SOGGA11 run on orthorhombic C6H2Br2N2O [P2_12_12_1], at p = 2 GPa (remark: doubtful) finished: conduction-band effective mass = 4.89 mₑ
hybrid DFT (HSE06) run on L10 NbIr, -2.4% equibiaxial strain in (100) finished: computed band gap Eg = 0.00 eV; vs experiment: unstrained NbIr (phase not stated): band gap 0 eV (a metal, no gap)
DFT (PBEsol) run on monoclinic TiGeO4 [P2_1/c] finished: harmonic mean of the directional hole effective masses = 1.689 mₑ
DFT (PBEsol) run on tetragonal LaPt2Ga2 [P4/nmm] finished: formation energy from the elements = -0.98 eV/atom